Relaxed structures from a DFT study of a regular Ge-Ge bond near the interface of nitrided GeO2 on Ge(001)

They can include metastable forms and reference structures, such as a clean host or a free molecule. Learned potentials proposed many of the starting structures, and made any amorphous part.

A periodic cell (125 Ge, 4 H, 8 N and 56 O atoms), relaxed in r2SCAN:
193
Lattice="11.3532 0 0 0 11.3532 0 0.4159 -0.037 28.0251" pbc="T T T"
O 5.672 5.412 0.204
O 5.739 0.151 0.317
Ge 1.505 7.074 0.626
Ge 1.155 1.005 0.811
Ge 6.929 6.552 0.762
Ge 10.07 4.182 0.941
Ge 4.6 10.113 0.885
Ge 10.684 10.586 0.924
Ge 4.417 4.43 0.991
Ge 7.066 1.383 1.142
Ge 5.926 8.452 2.106
Ge 0.262 8.635 2.124
Ge 0.318 2.871 2.216
Ge 2.93 11.338 2.229
Ge 8.823 0.085 2.268
Ge 8.524 5.498 2.312
Ge 2.874 5.797 2.26
Ge 5.675 2.872 2.438
Ge 10.077 7.126 3.483
Ge 4.397 7.175 3.619
Ge 7.338 9.907 3.569
Ge 4.301 1.368 3.743
Ge 10.111 1.593 3.697
Ge 1.643 4.273 3.708
Ge 1.57 9.931 3.723
Ge 7.155 4.236 3.842
Ge 0.122 5.703 4.996
Ge 8.709 8.498 5.032
Ge 5.85 11.299 5.024
Ge 0.151 0.072 5.066
Ge 5.759 5.752 5.118
Ge 3.011 8.541 5.111
Ge 2.966 2.838 5.173
Ge 8.658 2.872 5.183
Ge 7.241 1.377 6.498
Ge 4.396 4.284 6.54
Ge 10.095 4.327 6.517
Ge 1.567 7.077 6.466
Ge 7.247 7.142 6.494
Ge 4.438 9.938 6.516
Ge 10.104 9.956 6.465
Ge 1.528 1.434 6.562
Ge 2.998 0.006 7.911
Ge 5.834 2.837 7.899
Ge 2.962 5.683 7.947
Ge 8.667 5.731 7.909
Ge 0.173 8.524 7.875
Ge 8.675 11.341 7.92
Ge 0.125 2.878 7.955
Ge 5.836 8.528 7.952
Ge 4.405 1.427 9.318
Ge 7.25 4.283 9.294
Ge 10.099 7.135 9.318
Ge 1.602 9.905 9.324
Ge 10.061 1.439 9.369
Ge 1.562 4.264 9.377
Ge 4.401 7.097 9.372
Ge 7.266 9.944 9.355
Ge 5.829 0.022 10.73
Ge 11.501 5.719 10.748
Ge 0.172 11.321 10.716
Ge 2.999 2.82 10.754
Ge 8.624 2.904 10.757
Ge 5.843 5.658 10.756
Ge 2.995 8.517 10.817
Ge 8.686 8.522 10.756
Ge 1.603 1.35 12.143
Ge 7.173 1.492 12.151
Ge 4.43 4.218 12.171
Ge 10.05 4.347 12.161
Ge 1.551 7.079 12.23
Ge 7.276 7.093 12.168
Ge 10.12 9.919 12.167
Ge 4.476 9.95 12.194
Ge 8.656 0.072 13.428
Ge 11.461 2.807 13.405
Ge 3.069 -0.005 13.63
Ge 3.019 5.608 13.566
Ge 5.897 8.505 13.604
Ge 5.76 2.818 13.707
Ge 8.674 5.768 13.682
Ge 11.469 8.483 13.675
Ge 1.516 4.115 14.835
Ge 10.035 1.466 14.851
Ge 7.339 10.048 14.912
Ge 7.276 4.246 15.015
Ge 4.447 7.05 14.96
Ge 1.649 9.898 14.987
Ge 4.364 1.376 15.247
Ge 9.972 7.231 15.268
Ge 11.552 0.089 16.135
Ge 0.335 5.737 16.184
Ge 2.784 8.145 16.346
Ge 8.717 2.852 16.356
Ge 5.98 5.797 16.388
Ge 2.502 2.556 16.495
Ge 9.033 9.28 16.517
Ge 5.945 11.265 16.506
O 1.677 6.802 16.551
O 7.124 7.103 16.859
N 1.198 1.339 17.177
H 9.654 3.685 17.223
N 10.46 10.304 17.168
O 4.972 10.095 17.437
O 11.507 4.821 17.71
Ge 7.227 1.568 17.785
O 5.721 2.514 18.026
N 2.925 3.597 18.02
O 5.328 5.282 17.959
O 3.235 8.142 18.056
N 8.084 9.382 18.144
Ge 7.326 7.759 18.489
Ge 4.673 3.785 18.594
Ge 4.572 8.985 18.741
Ge 11.138 9.604 18.749
O 1.423 10.219 18.704
Ge 1.599 0.616 18.793
Ge 1.484 4.438 18.803
O 11.247 7.864 18.872
O 3.279 0.906 19.158
N 8.203 1.096 19.325
O 8.436 6.712 19.291
O 5.79 7.858 19.277
Ge 8.469 10.596 19.526
O 1.856 5.914 19.651
O 8.636 3.979 19.82
O 0.613 3.554 20.022
O 10.1 10.193 20.043
O 0.579 0.862 20.184
Ge 0.496 6.877 20.2
O 4.815 3.776 20.345
O 4.155 9.709 20.26
Ge 3.949 0.036 20.532
Ge 8.867 5.582 20.523
Ge 8.496 2.409 20.63
O 7.344 10.072 20.742
O 5.454 0.875 20.753
O 10.535 5.946 20.918
Ge 11.641 2.282 21.135
Ge 5.44 2.51 21.395
O 1.242 7.867 21.416
O 9.95 2.234 21.61
O 7.147 2.659 21.771
O 2.91 0.169 21.907
O 7.846 5.686 21.94
Ge 7.377 9.941 22.479
O 1.317 2.408 22.558
O 4.306 2.531 22.743
O 8.193 8.405 22.762
Ge 2.823 1.581 22.943
O 5.614 7.275 22.972
H 5.97 10.058 23.013
Ge 7.339 6.924 23.07
Ge 1.533 7.548 23.099
O 8.454 11.169 23.173
O 1.663 5.802 23.43
O 3.052 8.259 23.605
O 11.56 8.441 23.796
Ge 4.469 7.469 24.277
O 2.844 0.841 24.503
O 7.517 6.354 24.681
H 8.112 3.987 24.844
Ge 2.486 5.144 24.856
Ge 8.676 11.209 24.91
O 2.885 3.431 25.033
O 4.049 5.918 24.971
Ge 11.11 9.219 25.284
O 0.397 10.877 25.265
O 9.421 1.359 25.41
O 9.408 9.691 25.409
O 10.286 6.584 25.507
O 5.055 8.48 25.591
O 7.003 11.164 25.552
N 8.654 4.153 25.686
Ge 1.964 0.048 25.776
Ge 8.708 5.963 25.904
O 4.834 1.577 26.101
O 1.422 5.381 26.193
O 2.715 9.911 26.248
Ge 3.385 2.544 26.49
Ge 8.973 2.634 26.561
Ge 6.314 0.935 26.678
O 11.734 8.334 26.669
Ge 11.565 6.522 26.798
Ge 4.059 9.039 26.939
N 2.096 1.348 27.066
O 8.111 6.923 27.263
N 7.5 2.04 27.453
H 10.5 10.344 27.569
O 3.785 3.648 27.776
O 10.114 2.755 27.884
O 10.52 5.533 27.868
O 3.417 7.682 27.852

A periodic cell (250 Ge, 8 H, 16 N and 112 O atoms, charge +2), relaxed in HSE06:
386
Lattice="11.3532 11.3532 0 -11.3532 11.3532 0 0.4159 -0.037 28.0251" pbc="T T T"
O 0.125 6.214 0.197
O 5.549 11.38 0.161
O -5.642 11.456 0.224
O -5.682 16.791 0.192
O 5.654 16.831 0.182
O -0.039 17.276 0.191
Ge -4.373 6.517 0.766
Ge 4.521 10.054 0.751
Ge -10.187 12.299 0.849
Ge 1.222 12.309 0.822
Ge -4.435 17.932 0.77
Ge -6.772 10.07 0.867
Ge -0.671 10.594 0.908
Ge -1.063 15.747 0.857
Ge -0.72 21.942 0.936
Ge 4.432 4.415 0.965
Ge 1.488 7.082 1.002
Ge 4.514 15.717 0.973
Ge -1.782 3.56 1.054
Ge -4.294 12.636 1.149
Ge 1.532 18.388 1.08
Ge 7.724 13.27 1.19
Ge -5.396 8.431 2.083
Ge 5.861 8.461 2.064
Ge 0.167 2.726 2.231
Ge -2.704 5.519 2.247
Ge 0.162 8.692 2.239
Ge -8.412 11.301 2.249
Ge 2.968 11.28 2.229
Ge 0.3 14.177 2.171
Ge -2.756 16.928 2.246
Ge 0.089 20 2.219
Ge -2.529 11.376 2.294
Ge 8.79 11.402 2.317
Ge 2.925 5.68 2.37
Ge -5.671 14.185 2.396
Ge 5.837 14.192 2.375
Ge 3.015 16.973 2.399
Ge -1.289 7.117 3.538
Ge 7.312 9.856 3.541
Ge 4.423 7.149 3.635
Ge -4.016 9.863 3.592
Ge -1.312 18.453 3.591
Ge 1.536 4.178 3.673
Ge -6.888 7.158 3.655
Ge -9.746 9.864 3.734
Ge -7.052 12.716 3.743
Ge 4.391 12.71 3.654
Ge -1.239 12.912 3.689
Ge -4.113 15.542 3.746
Ge 1.616 15.526 3.739
Ge -1.206 1.412 3.81
Ge -4.12 4.263 3.808
Ge 1.615 9.926 3.752
Ge 0.119 5.672 5.016
Ge -5.499 11.285 5.023
Ge 5.87 11.277 5.007
Ge 0.141 17.015 5.029
Ge -5.523 5.724 5.139
Ge -8.312 8.487 5.133
Ge -2.654 8.478 5.078
Ge 3.031 8.502 5.133
Ge 0.174 11.404 5.075
Ge 3.027 14.121 5.146
Ge -5.537 17.053 5.07
Ge -2.692 19.847 5.075
Ge -2.668 2.829 5.166
Ge -11.157 11.312 5.154
Ge -8.434 14.153 5.157
Ge -2.675 14.195 5.173
Ge -1.259 4.282 6.523
Ge 1.578 7.044 6.47
Ge -4.093 7.123 6.54
Ge -6.899 9.917 6.523
Ge -1.238 9.945 6.474
Ge 4.459 9.921 6.509
Ge -4.102 12.711 6.492
Ge 7.257 12.709 6.488
Ge -6.955 15.605 6.485
Ge -1.253 15.642 6.529
Ge 4.42 15.606 6.517
Ge -4.111 18.445 6.507
Ge 1.589 18.391 6.486
Ge -1.251 21.248 6.516
Ge -9.799 12.734 6.597
Ge 1.57 12.756 6.559
Ge -2.668 5.695 7.931
Ge 2.988 5.653 7.936
Ge 0.183 8.499 7.879
Ge -8.329 11.322 7.943
Ge -2.667 11.332 7.929
Ge 3.015 11.32 7.922
Ge 8.681 11.327 7.934
Ge -5.526 14.169 7.88
Ge 5.845 14.158 7.895
Ge -2.679 17.049 7.925
Ge 0.18 19.822 7.906
Ge 0.134 2.841 7.964
Ge -5.509 8.514 7.977
Ge 5.838 8.499 7.957
Ge 0.153 14.197 7.954
Ge 2.991 16.995 7.951
Ge -4.101 4.254 9.296
Ge -1.237 7.111 9.326
Ge -9.745 9.873 9.335
Ge 1.611 9.878 9.33
Ge -6.927 12.759 9.327
Ge 4.417 12.755 9.318
Ge -4.11 15.607 9.288
Ge -1.245 18.444 9.341
Ge -1.285 1.416 9.386
Ge 1.581 4.235 9.367
Ge -6.945 7.075 9.38
Ge 4.404 7.075 9.375
Ge -4.075 9.934 9.364
Ge 7.273 9.919 9.354
Ge -1.275 12.774 9.376
Ge 1.577 15.59 9.38
Ge 0.182 11.297 10.727
Ge -5.507 11.362 10.747
Ge 5.838 11.352 10.737
Ge 0.181 22.648 10.729
Ge -2.724 2.89 10.769
Ge 0.172 5.695 10.754
Ge -2.654 8.506 10.758
Ge 3 8.492 10.828
Ge 3.008 14.144 10.758
Ge -8.344 14.151 10.757
Ge -2.723 14.243 10.759
Ge -5.503 16.991 10.762
Ge 0.163 17.038 10.768
Ge 5.853 16.988 10.765
Ge 3 19.843 10.831
Ge -2.659 19.856 10.759
Ge -9.74 12.685 12.147
Ge -1.296 4.336 12.164
Ge -4.067 7.077 12.162
Ge 1.567 7.057 12.246
Ge -6.877 9.934 12.194
Ge -1.225 9.896 12.175
Ge 4.475 9.933 12.197
Ge 1.61 12.685 12.151
Ge -4.168 12.836 12.16
Ge 7.177 12.831 12.155
Ge -6.918 15.554 12.171
Ge 4.434 15.551 12.169
Ge -1.305 15.683 12.172
Ge -4.071 18.429 12.164
Ge 1.562 18.41 12.245
Ge -1.227 21.246 12.176
Ge 0.116 2.793 13.408
Ge -2.689 11.41 13.438
Ge 8.663 11.41 13.434
Ge 0.113 14.145 13.414
Ge 3.038 5.588 13.593
Ge -5.454 8.484 13.601
Ge 5.9 8.485 13.605
Ge -8.278 11.335 13.635
Ge 3.075 11.335 13.638
Ge 3.03 16.937 13.586
Ge -2.669 5.766 13.684
Ge 0.118 8.458 13.681
Ge -5.593 14.159 13.704
Ge 5.759 14.158 13.704
Ge -2.676 17.116 13.688
Ge 0.116 19.808 13.684
Ge 1.523 4.098 14.848
Ge -4.023 10.029 14.904
Ge 7.334 10.031 14.904
Ge -1.314 12.813 14.857
Ge 10.04 12.812 14.853
Ge 1.518 15.454 14.853
Ge 4.468 7.04 14.989
Ge 1.641 9.887 14.976
Ge -4.084 15.597 14.995
Ge 7.275 15.598 14.991
Ge 4.459 18.39 14.974
Ge 1.641 21.239 14.974
Ge -6.987 12.73 15.24
Ge 4.364 12.734 15.242
Ge -1.376 7.217 15.286
Ge -1.38 18.566 15.287
Ge 0.204 0.079 16.145
Ge 0.205 11.439 16.145
Ge 0.335 5.7 16.222
Ge 0.332 17.054 16.233
Ge -2.63 2.87 16.339
Ge 2.759 8.133 16.327
Ge -2.63 14.227 16.34
Ge 2.76 19.485 16.324
Ge -5.339 5.798 16.398
Ge 6.017 5.79 16.416
Ge 2.502 2.549 16.507
O 1.668 6.786 16.539
Ge -2.318 9.285 16.514
Ge 9.035 9.278 16.515
Ge -5.388 11.28 16.492
Ge 5.962 11.28 16.488
Ge 2.501 13.91 16.512
O 1.651 18.155 16.554
O -4.156 7.049 16.899
O 7.227 7.01 16.926
N 1.229 1.307 17.173
H -1.701 3.717 17.203
N -0.896 10.307 17.166
N 10.459 10.297 17.169
N 1.226 12.67 17.175
H -1.699 15.075 17.201
O -6.375 10.19 17.487
O 4.976 10.174 17.466
O 0.177 4.772 17.749
Ge -4.123 12.954 17.768
Ge 7.225 12.953 17.768
O 0.181 16.135 17.768
O 5.351 16.614 17.945
N 2.932 3.6 18.015
O 5.346 5.244 17.957
O 3.182 8.234 18.027
O -5.656 13.83 18.045
O 5.696 13.844 18.021
N 2.936 14.971 18.015
O 3.2 19.578 18.021
N -3.274 9.399 18.128
N 8.081 9.39 18.128
Ge -4.035 7.787 18.496
Ge 7.32 7.781 18.51
Ge -6.681 15.12 18.595
Ge 4.68 15.136 18.584
Ge -6.808 9.028 18.717
Ge 4.54 9.028 18.712
Ge 1.526 4.455 18.838
Ge -0.254 9.629 18.763
O -9.983 10.248 18.784
O 1.372 10.253 18.778
Ge -9.801 11.991 18.821
Ge 1.551 11.996 18.821
Ge -0.26 20.985 18.775
O -0.16 7.892 18.867
Ge 1.534 15.821 18.852
O -0.16 19.251 18.916
O -5.605 7.88 19.202
O 5.735 7.866 19.181
O -8.153 12.295 19.277
O 3.203 12.3 19.261
N -3.17 12.49 19.315
N 8.17 12.49 19.32
O -2.981 6.827 19.45
Ge -2.915 10.637 19.49
Ge 8.425 10.635 19.49
O -2.997 18.202 19.515
O 1.853 5.992 19.587
O 1.858 17.355 19.614
O -2.809 4.033 19.838
O -2.802 15.381 19.824
O -1.304 10.221 20.037
O 10.037 10.231 20.042
O 0.441 0.961 20.115
O 0.442 12.321 20.116
O 0.882 3.615 20.213
Ge 0.467 6.888 20.159
O 4.135 9.719 20.246
O 0.911 14.97 20.232
Ge 0.471 18.242 20.197
O -7.235 9.705 20.253
O -6.559 15.122 20.343
O 4.821 15.144 20.329
Ge -2.505 5.606 20.559
Ge -7.455 11.365 20.583
Ge 3.907 11.379 20.571
Ge -2.906 13.802 20.623
Ge 8.443 13.804 20.628
Ge -2.497 16.943 20.568
O -4.077 10.149 20.681
O 7.245 10.122 20.652
O -0.808 5.894 20.844
O -5.972 12.219 20.84
O 5.387 12.24 20.826
O -0.802 17.231 20.86
Ge 0.261 2.324 21.162
Ge 0.27 13.681 21.17
O 1.132 7.88 21.419
Ge -5.972 13.871 21.416
Ge 5.388 13.888 21.407
O 1.129 19.21 21.489
O -1.437 2.357 21.583
O -1.431 13.723 21.582
O -4.261 14.022 21.757
O 7.095 14.031 21.769
O -8.474 11.445 21.982
O 2.886 11.466 21.966
O -3.413 5.74 22.056
O -3.39 17.021 22.079
Ge -3.973 10.049 22.407
Ge 7.341 9.979 22.378
O 1.226 2.266 22.634
O -3.109 8.535 22.639
O 8.218 8.467 22.586
O 1.227 13.614 22.649
O -7.15 13.903 22.736
O 4.199 13.941 22.712
O 5.684 7.353 22.934
O -5.648 7.418 23
H 5.965 10.049 22.993
H -5.346 10.133 23.026
O 8.413 11.219 23.035
Ge -8.576 12.882 22.961
Ge 2.795 12.897 22.956
Ge -3.953 18.365 23.025
Ge -3.923 7.069 23.056
Ge 1.489 7.457 23.056
O -2.909 11.317 23.056
Ge 1.521 18.786 23.113
O 1.604 5.689 23.27
O 1.668 17.029 23.359
O 3.034 8.123 23.529
O 3.041 19.491 23.61
O 0.177 8.279 23.888
O 0.198 19.506 24.022
Ge 4.464 7.345 24.173
Ge -6.856 7.396 24.244
O 4.169 5.656 24.539
O -8.45 12.245 24.578
O 2.979 12.258 24.564
Ge 2.505 5.157 24.697
O -3.662 6.78 24.734
O 4.212 17.073 24.665
O -3.715 18.122 24.722
Ge 8.637 11.322 24.76
Ge -2.674 11.402 24.778
Ge 2.574 16.498 24.78
H 7.288 15.367 25.056
O 2.591 3.485 25.207
Ge -0.25 9.356 25.179
O 0.492 10.947 25.158
O 9.461 12.81 25.167
O 2.686 14.826 25.241
O 0.464 22.214 25.221
O 9.405 9.812 25.268
O -1.92 9.898 25.266
O -1.904 12.876 25.337
Ge -0.285 20.635 25.254
O -4.347 11.336 25.417
O 7.005 11.288 25.445
H -4.236 15.341 25.446
N -3.184 4.139 25.534
O -0.993 5.892 25.642
O -1.072 17.138 25.642
O 4.898 8.177 25.656
O -6.435 8.251 25.723
N -3.269 15.497 25.696
Ge -2.731 5.843 25.843
Ge -9.338 11.377 25.795
Ge 2.061 11.383 25.757
O 1.808 6.231 25.867
Ge -2.819 17.217 25.866
O 1.786 17.469 26.006
O 2.656 9.8 26.131
O -6.424 13.175 26.138
O -8.699 9.826 26.235
O 5.061 13.233 26.156
Ge 8.933 14.06 26.299
Ge -8.005 13.921 26.525
Ge 3.472 13.888 26.54
Ge -2.439 14.114 26.483
Ge 0.198 17.889 26.519
Ge 0.269 6.636 26.554
O 0.034 8.377 26.605
Ge -5.012 12.341 26.654
O -0.023 19.614 26.689
Ge 6.391 12.262 26.764
Ge 3.892 8.854 26.928
Ge -7.437 8.905 27.003
N -9.173 12.619 27.122
N 2.259 12.6 27.105
O -1.133 3.391 27.291
O -2.999 6.73 27.337
N 7.774 13.208 27.41
O -3.02 18.128 27.352
N -3.705 13.279 27.482
O -1.115 14.711 27.473
H -0.866 10.315 27.566
H 10.47 10.287 27.582
O 3.724 3.704 27.792
O 3.102 7.586 27.85
O 3.741 15.024 27.848
O 3.087 18.989 27.924
